Calculated properties

PBEsol run on HfSe₂, Bi-on-Hf substitution in a sheet, 1 in 12 (remark: doubtful: the k-mesh, or the interpolation on it, may be too coarse) finished: substitution energy = 3.65 eV
PBEsol run on TiMoAl₄ (Amm2, No. 38), Ga-on-Al substitution (site 3 of 4), 1 in 24 finished: substitution energy = 0.00 eV